DFT results

According to DD-RSH-CAM with spin-orbit coupling, tetragonal TlAgSe (space group P4/nmm) has a calculated excess of the least direct gap over the band gap by DD-RSH-CAM of 0.43 eV.

According to DD-RSH-CAM with spin-orbit coupling, Zn2SeCl2 (space group I-4m2) has a calculated excess of the least direct gap over the band gap by DD-RSH-CAM of 0.00 eV.

According to DD-RSH-CAM with spin-orbit coupling, tetragonal RbSeH (space group P4/nmm) has a calculated excess of the least direct gap over the band gap by DD-RSH-CAM of 0.28 eV.

According to DD-RSH-CAM, Li3PS4 (space group R3m) has a calculated excess of the least direct gap over the band gap by DD-RSH-CAM of 0.00 eV.

According to DD-RSH-CAM with spin-orbit coupling, defect chalcopyrite CdAl₂Te₄ has a calculated excess of the least direct gap over the band gap by DD-RSH-CAM of 0.02 eV.

According to DD-RSH-CAM with spin-orbit coupling, tetragonal KNbN₂ (space group I4̄2d) has a calculated excess of the least direct gap over the band gap by DD-RSH-CAM of 0.09 eV.

At the DD-RSH-CAM with spin-orbit coupling level, rhombohedral AgNO₃ (space group R3c) shows a calculated excess of the least direct gap over the band gap by DD-RSH-CAM of 0.19 eV.

According to DD-RSH-CAM with spin-orbit coupling, tetragonal KAlTe₂ (space group I4/mcm) has a calculated excess of the least direct gap over the band gap by DD-RSH-CAM of 0.25 eV.

According to DD-RSH-CAM with spin-orbit coupling, rhombohedral KCd₄P₃ (space group R3̄m) has a calculated excess of the least direct gap over the band gap by DD-RSH-CAM of 0.00 eV.

At the DD-RSH-CAM with spin-orbit coupling level, wurtzite ZnO (space group P63mc) shows a calculated excess of the least direct gap over the band gap by DD-RSH-CAM of 0.00 eV.

At the DD-RSH-CAM with spin-orbit coupling level, cubic Fr₂NaAlI₆ (space group Fm3̄m) shows a calculated excess of the least direct gap over the band gap by DD-RSH-CAM of 0.00 eV.

According to DD-RSH-CAM with spin-orbit coupling, rhombohedral CaGaSnN₃ (space group R3m) has a calculated excess of the least direct gap over the band gap by DD-RSH-CAM of 0.24 eV.